Computed values

trigonal AgAsMoS (space group P3m1) by r2SCAN+rVV10 -> shear modulus 35 GPa, Young's modulus 93 GPa
orthorhombic calcium manganese nitride (CaMnN2) (space group Fdd2) by r2SCAN -> shear modulus 59 GPa, Young's modulus 151 GPa
CoOF (space group P21/m) by r2SCAN+U+rVV10 -> shear modulus 43 GPa, Young's modulus 106 GPa
tetragonal C4NiTaTcW2Zr3 (space group P4mm) by PBEsol -> shear modulus 146.5 GPa, Young's modulus 372 GPa
FeRu2Pd (space group P-6m2) by r2SCAN -> shear modulus 102 GPa, Young's modulus 267 GPa
YMn2IrPd2 (space group Pmmm) by r2SCAN -> shear modulus 59 GPa, Young's modulus 154 GPa
cubic calcium manganese iron oxide (CaMn4Fe3O12) (space group Im-3) by r2SCAN -> shear modulus 92 GPa, Young's modulus 239 GPa
monoclinic copper magnesium oxide (Cu2Mg3O5) (space group C2/m) by r2SCAN+U -> shear modulus 94 GPa, Young's modulus 232 GPa